Calculated properties

| Compound | Symmetry | System | Functional | Remark | Result |
|---|---|---|---|---|---|
| H-covered Ge(001)-2×1, with its top layer of Si | - | reaction H* + H* → H2(g) (recombinative desorption; both atoms leave one Si atom) with both atoms from the first of two neighbouring top atoms that aren't dimerised (SiH-H and SiH-H), 2.56 nm² cell | HSE06-D3(BJ)//r²SCAN+rVV10 | r2SCAN+rVV10 missed its lab check on barriers; the saddle covers only part of the step | reaction barrier 2.02 eV; reverse reaction barrier relative to the adsorbed product state 0.33 eV |
| amorphous InGaZnO4 of low density (5.24 g/cm³) | - | O atom (neighbours In at 2.10 Å (which has 4 O), In at 2.12 Å (5 O), In at 2.16 Å (5 O); 2.36 Å from the defect) at interstitial H (charge 0; as H on metal; nearest metals In at 2.3 Å, Ga at 3.1 Å, In at 3.1 Å, Zn at 3.2 Å and In at 3.2 Å) | LAK on r²SCAN geometries | a learned potential made the glass; this form is never the stable one in HSE06 | ¹⁷O isotropic hyperfine coupling constant -30.9 MHz; smallest-magnitude ¹⁷O A-tensor principal component -17.5 MHz; ¹⁷O hyperfine coupling Ayy (intermediate-magnitude principal value) -17.8 MHz; principal value of A(¹⁷O) with the largest magnitude -57.2 MHz |
| As-doped 2H-MoS2 (P63/mmc) with 1% of S sites substituted (3.7×10²⁰ cm⁻³) | - | bulk layered crystal, periodic array of neutral dopants, at the undoped r2SCAN+rVV10 lattice, no spin-orbit coupling | TASK on r²SCAN+rVV10 geometries | the same calculation in HSE06 missed its lab check; the band edge that is followed isn't the host's outermost in this method | calculated hole-induced band gap change in the pristine host (jellium model, equal carrier density) 0.003 eV |
| Sc segregated at the Σ5 (210)[001] symmetric tilt grain boundary in fcc Cu | - | one solute atom per 0.86 nm² | RPBE | the same calculation in r2SCAN missed its lab check | E_seg at the most favorable segregation site, relative to a substitutional site in bulk Cu (negative if bound) -0.74 eV |
| wet-etch step in which aqueous HF2⁻ breaks the Ge-Si bond of the SiGe cluster model GeH(SiH3)F-SiH3 | - | 3 further explicit waters, etchant at 1 mol/L, associative path | r²SCAN-D4/SMD//B3LYP-D4 | this method missed its lab check | reactant-complex free energy at 25 °C, referenced to the free reactants 21.2 kJ/mol; first transition-state free energy referenced to the reactants at infinite separation (germanium–fluorine bond formation, 25 °C) 39.9 kJ/mol; Gibbs free energy of the first intermediate (adduct) relative to the separated reactants at 25 °C 17.1 kJ/mol; ΔG(separated reactants → Int2) at 25 °C, with the bond cleaved and a new substituent on the central atom 134.1 kJ/mol; G(TS3) − G(separated reactants) at 25 °C for forming the Ge–F bond with 2 H transfers 136.5 kJ/mol; Gibbs free energy change from the separated reactants to the product complex at 25 °C -12.7 kJ/mol |
| process e⁻ + CoCl2(OH) → CoCl2 + OH⁻ (dissociative attachment, gas phase) | - | - | r²SCAN-D4//ωB97X-D3(BJ) | not checked against measurements | thermochemical threshold Eth(0 K) 0.89 eV |
| Si(100)-(2×1), with one H on each dimer atom | - | etch step (*Si)2(*SiH)SiF + HF(g) → (*Si)(*SiH)SiF2 + *SiH (HF breaking the Si-Si back bond; doped with As; As in place of a subsurface Si, two bonds from the site), 1.18 nm² cell | transition-state theory on r²SCAN+rVV10 | this method missed its lab check on barriers; a lower path may exist; a state is metallic, and so sensitive to the k-mesh; for very heavy doping, and the dopant's effect is uncertain by about 0.1 eV | log10 of the elementary-step rate per free surface site in s⁻¹ from the gas at p = 1 Torr and T = 25 °C -15.5; log10 of the elementary-step rate per free surface site in s⁻¹ from the gas at p = 1 Torr and T = 250 °C -7.5; log10 of the elementary-step rate per free surface site in s⁻¹ from the gas at p = 1 Torr and T = 600 °C -3.1; log10 of the forward rate constant (s⁻¹) at 25 °C, starting from the adsorbed reactant -12.1; log10 of the forward rate constant (s⁻¹) at 250 °C, starting from the adsorbed reactant -1.6; log10 of the forward rate constant (s⁻¹) at 600 °C, starting from the adsorbed reactant 4.0 |
| gas-phase DEA reaction e⁻ + InS → In + S⁻ | - | - | CCSD(T)//ωB97X-D3(BJ) | not checked against measurements | thermochemical threshold Eth(0 K) 0.96 eV |
| gaseous FeCpH(CO)2 | - | - | ωB97M-V//PBE0-D3(BJ) | - | multiplicity of the most stable spin state 1 |
| clean (110) facet of Mo | - | reaction BuNH2 → C4H10N* + H* (by N-H scission; BuNH2 = butylamine), 1.12 nm² cell | r²SCAN+rVV10 | not checked against measurements | energy change of reaction from isolated reactants to adsorbed products -2.54 eV |
| H⁺ release in aqueous medium ([Si(C2H3O2)(OH)3] + H2O ⇄ [Si(C2H3O2)(OH)4]⁻ + H⁺) | - | ligand, in any protonation state: acetate | DLPNO-CCSD(T)/CBS//B3LYP-D4 plus ωB97M-V/SMD solvation with no outer waters and a literature proton hydration energy | the same calculation in ωB97M-V/SMD missed its lab check; the method's mean absolute error on like measurements is 4.4 log units | acidity constant pK_a at 25 °C 10.3 |
| α-cristobalite SiO2(101) with 4.9 single silanols per nm² | - | C atom (bonded to H and 3 C; one of 3 alike) of intact adsorbed La(iPrCp)3, coverage 0.61 per nm² | HSE06 ΔSCF on r²SCAN+rVV10 geometries | not checked against measurements | core-level C 1s binding-energy shift (relative to C bonded to H and 3 C in gaseous La(iPrCp)3) -0.52 eV |
| amorphous In-Ga-Zn-O (In:Ga:Zn = 3:1:2) | - | O atom (bonded to 3 Ga; 3.04 Å from the defect) at interstitial H (charge -1; as a hydroxyl; nearest metals Ga at 2.5 Å, In at 2.8 Å, Zn at 2.8 Å, Zn at 3.2 Å and Ga at 3.3 Å) | r2SCAN | such values missed their lab check; a learned potential made the glass; it may ionize in a larger cell; metals trap two of the electrons, and in HSE06 such forms are almost never as stable as charge +1 | ¹⁷O quadrupolar coupling constant C_Q 6.06 MHz; asymmetry parameter η of the electric field gradient tensor 0.20 |
| monoclinic (P21/c) HfO2 with Sn on 3.12% of the cation sites | - | stress-free, one quasi-random Hf31SnO64 cell | r²SCAN+rVV10 | not checked against measurements | B_VRH 190 GPa; Hill average of the shear modulus, μH 102 GPa |
| tungstenite (WS2) | P63/mmc | substitutional lithium on the tungsten site | r²SCAN+rVV10 with HSE06 band edges | - | highest stable charge state 0.00 e |
| one Rh atom on free-standing monolayer 1T-HfSe2 with one Se vacancy in the upper face | - | where it lands from below | r²SCAN+rVV10 | this method missed its lab check | z coordinate relative to the sheet's mid-plane -1.22 angstrom |
| conversion of surface-bound cyclo[CH(O)CHCH2CHCHCH] to cyclo[CH(O)CHCHCHCHCH] by O adatoms, with OH* as co-product, on Ir(111) | - | - | RPBE//rev-vdW-DF2 | not checked against measurements | reaction energy with each species adsorbed separately -0.01 eV |
| SiC | F-43m | substitutional N solute on the Si site at a coherent (111) twin boundary, a rotation twin, charge +1 | PBEsol on r²SCAN geometries | not checked against measurements | dopant segregation energy at the site closest to the fault plane, taken from the side of the polar fault with the lower dopant energy, negative values meaning segregation is favored 0.145 eV; minimum segregation energy over sites near the planar fault, for the side of the polar fault on which the defect has the lower energy, negative if bound to the fault -0.002 eV |
| TiCpCl3 adsorbed on Al-terminated Al3Ti(110) | - | - | optB88-vdW//rev-vdW-DF2 | the same calculation in rev-vdW-DF2 missed its lab check | adsorbate binding energy (negative = attractive) -1.07 eV; energy of formation from Ti(s), CH4(g), HCl(g) and H2(g) -0.17 eV |
| Ge(SiH3)3(g) dissociating to Ge(SiH3)2(g) and SiH3(g) | - | - | ωB97M-V//ωB97X-D3(BJ) | not checked against measurements | ΔE_diss(0 K) 2.31 eV |
| Si DB with Si_2O backbonding near the interface of HfO2/SiO2/Si(001) | - | 0.5 Å into the Si from interface 4, the lower (001) face of Si against SiO2, total charge +1, reaction: Si-H + H in a bond of the channel → bare Si + H2 | r2SCAN | one path at one site in one model; the same calculation in HSE06 missed its lab check | Ea,fwd 1.19 eV; reverse barrier 0.87 eV; ΔE = E_final − E_initial 0.33 eV |
| HfSiO4 | I41/amd | silicon-site vacancy, charge 0, spin 1, about C1 symmetry | PBEsol on HSE06 geometries | a lower, rearranged state exists; the state is in doubt | net spin magnetization summed over all Hf sites 0.03 electrons; net spin magnetization summed over all O sites 1.97 electrons; net spin magnetization summed over all Si sites 0.00 electrons |
| reaction WOF4(g) + 5 SiH3N(CH3)2(g) → WSi2(s) + 5 CH3NCH2(g) + 2 SiF2(g) + SiO(g) + 10 H2(g) | - | - | RPBE//rev-vdW-DF2 | this method missed its lab check, putting depositions too far uphill | electronic energy of reaction 6.68 eV; reaction free energy at 200 °C with each gas at 1 bar -1.94 eV; reaction free energy at 300 °C with each gas at 1 bar -3.47 eV; reaction free energy at 400 °C with each gas at 1 bar -5.00 eV |
| SiH2I(ads) → SiHI(ads) + H(ads) on Si-terminated IrSi(011) (axes b < a < c) | - | - | rev-vdW-DF2 | this method missed its lab check | ETS − EIS, with the adsorbed reactant as initial state 0.21 eV |
| gaseous InMe(dmae)⁻ | - | singlet, anion of: (2-dimethylaminoethoxo)(methyl)indium | ωB97X-D3(BJ) | - | zero-point energy 4.824 eV |
| aqueous ligand substitution ([Cu(NO3)(H2O)3] + NO3⁻ = [Cu(NO3)2(H2O)2]⁻ + H2O) | - | ligand, in any protonation state: nitrate | r²SCAN-D4/SMD//B3LYP-D4 with no outer waters | the same calculation in ωB97M-V/SMD missed its lab check; the method's mean absolute error on like measurements is 8.8 log units | log10 of the association constant at 25 °C 1.7 |
| polar orthorhombic (Pca21) ZrO2 | - | (101) film at -1% biaxial strain | HSE06 on r²SCAN+rVV10 geometries | not checked against measurements | calculated band gap Eg 5.5 eV |
| hafnium-doped, cation-deficient Al0.75Sc0.25N, hexagonal BN-like polymorph with planarity enforced, 12.5% dopant and 4.17% compensating vacancies on cation sites | - | stress-free, one quasi-random Al28Sc12Hf6N48 cell | r²SCAN+rVV10 | not checked against measurements | unit-cell edge length a 3.452 angstrom; unit-cell parameter c 4.348 angstrom |
| surface reaction Rh(C2H5)Cl2(ads) + H(ads) → RhCl2(ads) + C2H6(ads) on Rh(111) | - | - | harmonic transition-state theory on rev-vdW-DF2 | this method missed its lab check on barriers | log10 k_fwd (s⁻¹ per site, unit coverages) at 200 °C 4.6; log10 k_fwd (s⁻¹ per site, unit coverages) at 300 °C 6.1; log10 k_fwd (s⁻¹ per site, unit coverages) at 400 °C 7.2; log10 of the reverse rate constant in s⁻¹ at 300 °C, per site at unit coverages 5.2 |
| (0001)-oriented GaN with an otherwise H-terminated surface and one Al in place of the nearest top atom of the same kind that is not bound to the reacting site | - | reaction NH3(g) + CH3* → NH2* + CH4(g) (exchange with a surface group; the molecule's H atom bonds to the surface group's C atom, and the rest of the molecule stays on the surface) at a surface Ga atom, H on three top atoms in four, a neighbouring Ga bears H, 1.05 nm² cell | transition-state theory on ωB97M-V//r²SCAN+rVV10 | not checked against measurements | common logarithm of the barrier-crossing frequency per free site, in s⁻¹, from the gas at 1 Torr and 700 °C 3.5; common logarithm of the barrier-crossing frequency per free site, in s⁻¹, from the gas at 1 Torr and 900 °C 3.3; common logarithm of the barrier-crossing frequency per free site, in s⁻¹, from the gas at 1 Torr and 1100 °C 3.2; base-10 logarithm of the rate constant (s⁻¹) at 700 °C, with the adsorbed state as the initial state 4.8; base-10 logarithm of the rate constant (s⁻¹) at 900 °C, with the adsorbed state as the initial state 6.2; base-10 logarithm of the rate constant (s⁻¹) at 1100 °C, with the adsorbed state as the initial state 7.2 |
| MoCl5 adsorbed on hydroxylated wurtzite ZnO(10-10), with 3.0 terminal OH, 3.0 bridging OH and 3.0 H2O per nm² | - | coverage 0.75 per nm², reacted: split into MoOCl4 (with O from the surface, unbound) and Cl (on Zn), 1 Mo-Cl bond opened | RPBE-D3//r²SCAN+rVV10 | not checked against measurements; other products may be lower | reactive adsorption energy relative to the gas-phase molecule (negative = exothermic) -3.11 eV |
| gas-phase dissociation Nb(SiH3)Cl4⁺ (rearranged) → NbCl4 + SiH3⁺ | - | - | ωB97M-V//ωB97X-D3(BJ) | not checked against measurements | reaction energy for dissociation at 0 K 1.96 eV |